{"compound": "Al8N4AsP3", "space_group": "Cm, #8", "method": "AM05", "remark": "doubtful: it includes the strain energy of another functional's geometry", "formation energy referenced to the Pmn21 phases of Al2NP and Al2NAs [meV/atom]": 2.384}